half-Heusler MgNiSb (F-43m), (110) surface by DFT-r2SCAN (remark: on (110), next to Ni) => H2 dissociated-state energy with the fragments next to each other (r2SCAN meta-GGA) -0.54 eV
RuH (Fm-3m), (100) surface by DFT-r2SCAN (remark: on (100), next to Ru) => H2 dissociated-state energy with the fragments next to each other (r2SCAN meta-GGA) -1.85 eV
SrMo2Si2C (No. 123), (0 0 1)-oriented surface by DFT-r2SCAN (remark: on (001), next to Si) => H2 dissociated-state energy with the fragments next to each other (r2SCAN meta-GGA) -1.31 eV
CoNi3Ge4 (No. 6), (0 1 1)-oriented surface by DFT-r2SCAN (remark: on the first side of (011), next to Co and Ni) => H2 dissociated-state energy with the fragments next to each other (r2SCAN meta-GGA) -0.41 eV
C40 TiSi2 (P6222), (10-11) surface by DFT-r2SCAN (remark: on (10−11), next to Si and Ti) => H2 dissociated-state energy with the fragments next to each other (r2SCAN meta-GGA) -0.08 eV
Ni26Bi15S16 (No. 6), (0 0 1)-oriented surface by DFT-r2SCAN (remark: on the Ni5S8 side of (001), next to Ni) => H2 dissociated-state energy with the fragments next to each other (r2SCAN meta-GGA) -0.32 eV
CsCl-type LiAu, (1 1 0)-oriented surface by DFT-r2SCAN (remark: on (110), next to Au) => H2 dissociated-state energy with the fragments next to each other (r2SCAN meta-GGA) -0.07 eV
NiCuZnAl (F-43m), (110) surface by DFT-r2SCAN (remark: on (110), next to Al, Cu and Ni) => H2 dissociated-state energy with the fragments next to each other (r2SCAN meta-GGA) -0.58 eV
IrInSn (No. 216), (1 1 1)-oriented surface by DFT-r2SCAN (remark: on the In side of (111), next to Ir) => H2 dissociated-state energy with the fragments next to each other (r2SCAN meta-GGA) -0.68 eV
CaReO4 (No. 63), (1 1 0)-oriented surface by DFT-r2SCAN (remark: on (110), next to O and Re) => H2 dissociated-state energy with the fragments next to each other (r2SCAN meta-GGA) -0.08 eV
La2NiHfO6 (No. 14), (0 1 0)-oriented surface by DFT-r2SCAN (remark: on (010), next to La, Ni and O) => H2 dissociated-state energy with the fragments next to each other (r2SCAN meta-GGA) -0.75 eV
Ba3VO5 (No. 130), (1 0 1)-oriented surface by DFT-r2SCAN (remark: on (101), next to Ba and O) => H2 dissociated-state energy with the fragments next to each other (r2SCAN meta-GGA) -0.99 eV
Ca4Y7Bi4NbS8 (No. 156), (01-11)-oriented surface by DFT-r2SCAN (remark: on the Ca2Y3Bi2S4 side of (01−11), next to Ca and Nb) => H2 dissociated-state energy with the fragments next to each other (r2SCAN meta-GGA) -0.14 eV
Ni2PtCu2Al5 (No. 123), (1 1 0)-oriented surface by DFT-r2SCAN (remark: on (110), next to Al, Cu and Ni) => H2 dissociated-state energy with the fragments next to each other (r2SCAN meta-GGA) -0.58 eV
irarsite (IrAsS) (P213), (100) surface by DFT-r2SCAN (remark: on (100), next to As and Ir) => H2 dissociated-state energy with the fragments next to each other (r2SCAN meta-GGA) -1.28 eV
Mn2Cr5SbO12 (No. 164), (10-10)-oriented surface by DFT-r2SCAN (remark: on (10−10), next to Mn and O) => H2 dissociated-state energy with the fragments next to each other (r2SCAN meta-GGA) 0.21 eV